Computed values

Formula & Space group & System & Theory & Distance between the Be-O neighbours that the load stretches most (at 12.5% tensile strain) [Å] & Distance between the Be-O neighbours that the load stretches most (at 13.2% tensile strain) [Å] & Distance between the Be-O neighbours that the load stretches most (at 14.1% tensile strain) [Å] & Distance between the Be-O neighbours that the load stretches most (at 14.6% tensile strain) [Å] & Distance between the Be-O neighbours that the load stretches most (at 14.8% tensile strain) [Å] & Distance between the Be-O neighbours that the load stretches most (at 15% tensile strain) [Å] \\
\hline
beryllium oxide & #186 & wurtzite structure, in tension along [10-10], other stresses relaxed & DFT-r2SCAN & 1.842 & 1.863 & 1.899 & 1.919 & 1.936 & 1.947 \\